{"formula": "Cu₄Cs₂Te₉", "sg": "R3, rhombohedral", "xc": "r2SCAN+rVV10", "crystal density [g/cm^3]": 5.46, "energy relative to competing phases [meV atom⁻¹]": 86, "cohesive energy [eV/atom]": 2.98}
{"formula": "Ga₂Hf", "sg": "I4₁/amd, tetragonal", "xc": "r²SCAN", "crystal density [g/cm^3]": 10.27, "energy relative to competing phases [meV atom⁻¹]": -7, "cohesive energy [eV/atom]": 4.54, "density of states at the Fermi energy [per eV per atom]": 0.29}
{"formula": "Hf₉Sc₄S₂₄", "sg": "C2/m, monoclinic", "xc": "r2SCAN+rVV10", "E_form [eV/atom]": -1.89}
{"formula": "IrBaSb₂", "sg": "Cmcm, orthorhombic", "case": "(010) face", "xc": "r²SCAN", "electron work function [eV]": 4.41}
{"formula": "U2ZrO4Cl8", "sg": "P-1", "xc": "r²SCAN", "G [GPa]": 11, "Young's modulus (Y) [GPa]": 27}
{"formula": "Ru₂Ta₃P₂", "sg": "P4/mmm, tetragonal", "xc": "r²SCAN", "remark": "the magnetic order is undecided", "net magnetic moment μ [Bohr magnetons per atom]": 0.05}
{"formula": "Sr3Ca3Sc2Ir2O12", "sg": "R32", "case": "(11-20) surface", "xc": "r²SCAN", "surface energy γ [J m⁻²]": 1.00}
{"formula": "BiTe", "sg": "C2/m, monoclinic", "case": "(001) face", "xc": "r²SCAN", "electron work function [eV]": 5.14}
{"formula": "Ga₁₈GdB₅N₂₄", "sg": "P1, triclinic", "xc": "r²SCAN", "G [GPa]": 100, "Young's modulus (Y) [GPa]": 253}
{"formula": "Cs2Ir2P2Cl", "sg": "I4/mmm", "xc": "r2SCAN+rVV10", "crystal density [g/cm^3]": 7.06, "energy relative to competing phases [meV atom⁻¹]": 8, "cohesive energy [eV/atom]": 4.79, "density of states at the Fermi energy [per eV per atom]": 0.15}
{"formula": "Nb₃S₄", "sg": "P6₃/m, hexagonal", "case": "(10-10) face", "xc": "r2SCAN+rVV10", "surface energy γ [J m⁻²]": 0.97}
{"formula": "CaSr₂Li₄Si₂N₆", "sg": "Cm, monoclinic", "case": "(20-1) face", "xc": "r²SCAN", "surface energy γ [J m⁻²]": 0.81}
{"formula": "Cr₂GeC MAX phase", "sg": "P6₃/mmc, hexagonal", "xc": "r²SCAN", "crystal density [g/cm^3]": 6.57, "energy relative to competing phases [meV atom⁻¹]": -10, "cohesive energy [eV/atom]": 4.66, "density of states at the Fermi energy [per eV per atom]": 0.71, "lab value": "density 6.88 g/cm³"}
{"formula": "PdMgTeO₆", "sg": "Pnc2, orthorhombic", "xc": "a fit to the RPA's screening (on r2SCAN's bands)", "inverse screening length μ [Å⁻¹]": 1.39}
{"formula": "Th₅InTe₄", "sg": "Pmma, orthorhombic", "xc": "optB88-vdW", "net magnetic moment μ [Bohr magnetons per atom]": 0.00}
{"formula": "Be₂HfMg₃B₂₆", "sg": "P1, triclinic", "xc": "r2SCAN+rVV10", "E_form [eV/atom]": -0.15}